First-principles data

* (001) trirutile-type NiO6Ta2 surface, 13.5 Å thick film: DFT-HSE06 calculated band gap 3.93 eV
* PtSe2TaTe2 (Pm, No. 6), freestanding sheet, 1L nanosheet: optB88-vdW formation energy from the elements -0.30 eV/atom